{"formula": "4H-silicon carbide", "case": "vacancy-H pair (V(C)–H(i)), on the hexagonal site of C, net spin 0 μB at charge +3 and 1 μB at charge +2, in a metastable form at charge +3", "xc": "HISS", "remark": "one charge is never the lowest (negative U)", "configuration coordinate displacement ΔQ for the +3/+2 transition [amu^½ Å]": 1.56, "maximum atomic displacement between charge states +3 and +2 [Å]": 0.77}
{"formula": "low quartz (silica)", "case": "Zr-Zr pair (Zr(Si)–Zr(Si)), net spin 0 μB at charge 0 and 1 μB at charge -1, in a metastable form at charge -1", "xc": "HISS", "remark": "the same atoms are lower as another defect; the pair isn't bound at some charges", "configuration coordinate displacement ΔQ for the 0/-1 transition [amu^½ Å]": 7.68, "maximum atomic displacement between charge states 0 and -1 [Å]": 0.66}
{"formula": "monoclinic hafnia", "sg": "#14", "case": "vacancy-H pair (V(Hf)–H(i)), net spin 0 μB at charge +1 and 1 μB at charge 0, in a metastable form at charge +1", "xc": "DD-r2SCAN", "remark": "may be a broken-symmetry spin state", "configuration coordinate displacement ΔQ for the +1/0 transition [amu^½ Å]": 3.46, "maximum atomic displacement between charge states +1 and 0 [Å]": 0.15}